Task: estimate the PBEsol on rescaled r2SCAN geometries result for an unsupported nanowire of diameter 1.2 nm with its axis along [100], made of tetragonal tantalum phosphide [I41md, no. 109] (wire stoichiometry Ta12P12, 24-atom 1D unit cell, alternative spin state, summed moment 0.17 μB/cell, max. local moment 0.16 μB) (remark: functionals differ widely on its moments).
Answer: relative energy per 24-atom cell (above its spin state with moments of up to 0.19 μB that sum to 0.46 μB) 0.021 eV